Calculated properties

crystal & symmetry & theory & remark & mixing enthalpy with respect to Pmma BaMg and Pmma BaCd [meV atom⁻¹] \\
\hline
Ba2MgCd & P4/mmm & DFT-LDA & doubtful: it includes the strain energy of another functional's geometry & 5.671 \\